First-principles data

At the r2SCAN+rVV10 level, a surface Hf atom (bonded to 5 O, and to O of the adsorbate; 0.8 Å below the adsorbate-free surface's top heavy atom) beside intact adsorbed H2O on clean monoclinic HfO<sub>2</sub>(001) surface (surface coverage 0.95 nm⁻²) (remark: the surface is metastable, as it has a lower form; at best metastable, as a reacted form is lower) shows a shortest bond length Hf-O of 1.99 Å, a longest bond length Hf-O of 2.32 Å and a bond length Hf-O (to the adsorbate) of 2.30 Å.